formula  symmetry  system  method  remark  surface energy per unit area [J m⁻²]  experiment
fcc elemental iron  -  (001)-oriented surface, 3.5 Å thick film  GGA-PBE  not the ground state  2.17  Fe (γ, Fm-3m): mean surface energy = 2.1 J/m² (polycrystal)
CuZnSe2  R3m  (11-20) surface, 4.0 Å film  r²SCAN+D3(BJ)  doubtful: it includes the strain energy of another functional's geometry  0.55  -
GeSiCSn  P3m1, trigonal  (112̄0)-oriented surface, 7.4 Å thick film  PBE+D3(BJ)  doubtful: it includes the strain energy of another functional's geometry  1.07  -
zincblende cadmium monoxide  -  (110)-oriented surface, 3.6 Å thick film  GGA-PBE  doubtful: it includes the strain energy of another functional's geometry  0.66  CdO (Fm-3m): mean surface energy = 0.5 J/m² (rough surface enthalpy from heat of dissolution of powder, heat of solution calorimetry)
AgCo  P6̄m2, hexagonal  (112̄0)-oriented surface, 4.0 Å thick film  GGA-PBE  doubtful: it includes the strain energy of another functional's geometry  1.32  -
CsCl-type iron monoaluminide  -  (110)-oriented surface, 6.0 Å thick film  GGA-PBE  doubtful: it includes the strain energy of another functional's geometry  2.10  -
silver monochloride  P6₃mc, hexagonal  (101̄0)-oriented surface, 3.6 Å thick film  rSCAN  doubtful: it includes the strain energy of another functional's geometry  0.15  -
rutile germanium(IV) oxide  P4₂/mnm, tetragonal  (001)-oriented surface, 5.8 Å thick film  MACE-MPA-0 (machine-learned potential)  -  0.89  -
MgTiAgTl  F-43m  (110) surface, 12.0 Å film  GGA-PBE  -  0.79  -
m-hafnium(IV) oxide  -  (001)-oriented surface, 10.3 Å thick film  SevenNet-l3i5 (machine-learned potential)  -  1.32  -
ordered Hf₀.₅Zr₀.₅O₂  Pmmn, orthorhombic  (010)-oriented surface, 5.4 Å thick film  GGA-PBE  -  1.65  -
SrZrO3  Pnma  (001) surface, 5.8 Å film  SevenNet-l3i5 (machine-learned potential)  -  0.94  -
aluminium nitride  -  (101̄0)-oriented surface, 13.5 Å thick film  GGA-PBE  doubtful: it includes the strain energy of another functional's geometry  2.21  -
Sc₂GaN₃  P3̄m1, trigonal  (101̄0)-oriented surface, 10.9 Å thick film  GGA-PBE  -  2.57  -
RhRu₃  Pmmn, orthorhombic  (010)-oriented surface, 6.5 Å thick film  SevenNet-l3i5 (machine-learned potential)  -  2.47  -
ordered Cd₀.₅Zn₀.₅Te  P3m1, trigonal  (112̄0)-oriented surface, 4.4 Å thick film  GGA-PBE  doubtful: it includes the strain energy of another functional's geometry  0.21  -
Ca₅Sr  C2/m, monoclinic  (100)-oriented surface, 9.7 Å thick film  GGA-PBE  -  0.43  -
NiPtCo₂Fe₂  Amm2, orthorhombic  (010)-oriented surface, 3.6 Å thick film  GGA-PBEsol  -  2.66  -
ordered PbS₀.₅Se₀.₅  P4/mmm, tetragonal  (110)-oriented surface, 8.9 Å thick film  PET-OMat-S (machine-learned potential)  -  0.21  -
baddeleyite (zirconium(IV) oxide)  -  (010)-oriented surface, 10.4 Å thick film  PET-MAD-S 1.6 (machine-learned potential)  -  2.57  ZrO2 (monoclinic, P21/c): mean surface energy = 1.9 J/m² (surface enthalpy, derived from experimental data)
ordered Ta₀.₅Nb₀.₅  P2₁/m, monoclinic  (100)-oriented surface, 5.6 Å thick film  PET-OMAD-S (machine-learned potential)  -  2.67  -
Al₃Ga₂As₂Sb₃  Cm, monoclinic  (010)-oriented surface, 4.3 Å thick film  GGA-PBE  -  0.43  -
zincblende aluminum monophosphide  -  (110)-oriented surface, 17.5 Å thick film  PET-OMAD-S+D3(BJ) (machine-learned potential)  -  1.31  -
Ge₃SSeTe  P3m1, trigonal  (112̄0)-oriented surface, 4.0 Å thick film  r²SCAN  doubtful: it includes the strain energy of another functional's geometry  0.10  -